DFT results

crystal; space group; case; theory; E_strain [meV/atom]; mean in-plane stress (negative in compression) [GPa]
Y2TeSeF2; C2/m, #12; +1% isotropic strain within the (010) plane; MACE-MPA-0 (machine-learned potential); 1.595; 1.062
ZnCd3SeTe3; R3m, #160; -0.75% isotropic strain within the (10-10) plane; SevenNet-0 (machine-learned potential); 0.514; -0.345